Simulation summary

| formula | case | method | shortest tin–ligand oxygen bond distance [Å] | d_max(Sn–O_L) [Å] | shortest Sn–OH2 bond length [Å] | maximum Sn–O distance to coordinated water [Å] |
|---|---|---|---|---|---|---|
| aqueous [Sn(NO3)2(H2O)2] complex | roughly pentagonal pyramidal, singlet, ligand bound by 4 O; ligand, in any protonation state: nitrate | B3LYP-D4/C-PCM with no outer waters | 2.309 | 2.787 | 2.545 | 2.561 |